Compound  Space group  System  Theory  Theoretical electronic band gap [eV]
Cu5Ni4Ti  No. 123  -  GGA-PBEsol  0.00
Cd6S5Se  R3m  -  AM05  0.75
Pd2BaAsSb  No. 139  +4.5% [001]/[110] shear strain  SG4  0.00
AlLaP2O6  No. 166  at 15 gigapascals  GW (G0W0@HSE06)  5.21
AgPd2Cr  No. 123  at 8 gigapascals  PBEsol+DMFT  0.00
CdH2  No. 136  -  GGA-PBEsol  0.53
CdCs2Si  No. 63  -  PBE0-1/3  1.45
Ni3PtSe6  No. 146  -  M06-SX  0.00